Simulation summary

formula; theory; remark; result
crystalline Hf3TiC4 gate on ZrO2, interfacial oxygen 4.5 nm⁻²; r²SCAN with HSE06 band edges; "a learned potential made the glass; doubtful"; Schottky barrier height for holes 4.361 eV
bcc Ta(110) on top of tetragonal SrTiN2(001); r²SCAN+rVV10; -; "d_min (film–substrate) 2.09 angstrom; interface dipole 3.73 eV"
cubic Lu2Ti2O7(110)/cubic Tl2PtCl6(110) heterojunction; r²SCAN+rVV10 with HSE06 band edges; -; "valence band discontinuity ΔE_v (positive if higher in Lu2Ti2O7) -0.06 eV; conduction band discontinuity ΔE_c (positive if higher in Lu2Ti2O7) 1.66 eV"
monoclinic Ba2ZnO3(001) on top of cubic SrTiO3(100); r²SCAN+rVV10; -; "work of separation per unit area 2.40 J/m2; d_min (film–substrate) 1.84 angstrom; interface dipole -2.35 eV"